Q: What does hybrid DFT (HSE06) give for Cl as an interstitial at the interface of NiGe(212) on Ge(001) (1.55×10¹⁴ per cm²) (remark: another sort of site lies lower; a coarse k-mesh; an idealized interface; the same calculation in r2SCAN failed its lab check)?
A: The n-SBH shift relative to the undoped interface is -0.15 eV.

Q: What does DFT (r2SCAN) give for P_Si substitutional defect at the interface between Al(001) and Si(001) (1.69×10¹⁴ atoms/cm²) (remark: a lone dopant may differ; an idealized interface; this method failed its lab check)?
A: The n-SBH shift relative to the undoped interface is -0.11 eV.

Task: estimate the DFT (r2SCAN) result for O interstitial at the NiSi(100)/Si(111) interface (1.3×10¹⁴ atoms/cm²) (remark: another sort of site lies lower; an idealized interface; this method failed its lab check).
Answer: n-SBH shift relative to the undoped interface 0.02 eV

Task: estimate the DFT (r2SCAN) result for In in place of Si at the interface of C54-TiSi2(311) on Si(111) (0.43×10¹⁴ per cm²) (remark: an idealized interface; this method failed its lab check).
Answer: n-SBH shift relative to the undoped interface 0.02 eV

Task: estimate the DFT (r2SCAN) result for (0001)-oriented Ti5Si3 contact on (111)-oriented silicon, with antimony substituted for silicon at the interface (1.95×10¹⁴ atoms/cm²) (remark: a lone dopant may differ; an idealized interface; this method failed its lab check).
Answer: n-SBH shift relative to the undoped interface -0.20 eV

Task: estimate the DFT (r2SCAN) result for CoSi2(001)/Si0.5Ge0.5(001) interface with interstitial O (1.62×10¹⁴ atoms/cm²) (remark: an idealized interface; this method failed its lab check).
Answer: n-SBH shift relative to the undoped interface 0.06 eV

Task: estimate the DFT (r2SCAN) result for C54-TiSi2(010) contact on Si(001) with Sb_Si at the interface (0.67×10¹⁴ atoms/cm²) (remark: an idealized interface; this method failed its lab check).
Answer: n-SBH shift relative to the undoped interface -0.04 eV

Task: estimate the DFT (r2SCAN) result for (001)-oriented TiSi contact on (111)-oriented silicon, with indium substituted for silicon at the interface (1.95×10¹⁴ atoms/cm²) (remark: a nearly equal site gives another shift; an idealized interface; this method failed its lab check).
Answer: n-SBH shift relative to the undoped interface 0.29 eV